Compound	System	Functional	Remark	Electron affinity (EA) [eV]
double perovskite NaPr₂IrO₆	(001) face, terminated by 1.5 O (out of 2 O) over NaIr, from the bulk band edges	r²SCAN	4f levels left out	4.3